First-principles data

Calculations on B_Ga–Mg_Ga in wurtzite GaN (charge 0, spin 1/2, about C1 symmetry, nucleus: N with 3 Ga at 1.93 to 1.94 Å, with the most spin) with PBEsol on HSE06 geometries yield a ¹⁴N isotropic hyperfine coupling constant of 19.5 MHz, a ¹⁴N anisotropic hyperfine constant b (A∥ = a + 2b) of 28.1 MHz, a C_Q(¹⁴N) of 2.78 MHz and a Voronoi spin population of the atom of 0.619 electrons. Calculations on Pt_Al in w-AlN (charge +2, spin 1/2, about Cs symmetry, nucleus: N with 3 Al at 1.94 to 1.95 Å and 1 Pt at 1.97 Å, 1.97 Å from the atom with the most spin) with DD-PBE0 on HSE06 geometries yield a ¹⁴N isotropic hyperfine coupling constant of 0.98 MHz, a ¹⁴N anisotropic hyperfine constant b (A∥ = a + 2b) of 4.44 MHz, a C_Q(¹⁴N) of 5.69 MHz and a Voronoi spin population of the atom of 0.075 electrons. Calculations on Cr_B in zinc-blende BN (charge -2, spin 5/2, about Td symmetry, nucleus: N with 4 B at 1.56 to 1.57 Å, 4.69 Å from the atom with the most spin, mean of 4 alike) with r2SCAN on HSE06 geometries (remark: in a test radical the isotropic part was over 25% off the all-electron value) yield a ¹⁴N isotropic hyperfine coupling constant of 0.85 MHz and a ¹⁴N anisotropic hyperfine constant b (A∥ = a + 2b) of 0.04 MHz. Calculations on Mg on Si's site next to Ti on Si's site in beta-Si3N4 in P63/m (charge -1, spin 1/2, about C1 symmetry, nucleus: N with 3 Si at 1.74 to 1.76 Å, 2.86 Å from the atom with the most spin) with r2SCAN on HSE06 geometries (remark: in a test radical the isotropic part was over 25% off the all-electron value) yield a ¹⁴N isotropic hyperfine coupling constant of 6.97 MHz and a ¹⁴N anisotropic hyperfine constant b (A∥ = a + 2b) of 4.94 MHz.